{"compound": "4H-CSi", "system": "Fe_C center, 4H, C k site, neutral charge state, off-site Fe (interstitial–vacancy-like), defect concentration 1×10²⁰ cm⁻³, directionally averaged", "method": "PBEsol (partly with r2SCAN force constants) + T-matrix and Boltzmann transport", "remark": "the same calculation in r2SCAN missed its lab check; from a small supercell, whose images affect the defect strongly", "lattice thermal conductivity at 300 K (with only the defect's mass change) [W/(m K)]": 229, "lattice thermal conductivity at 300 K (with only the defect's force-constant change) [W/(m K)]": 173}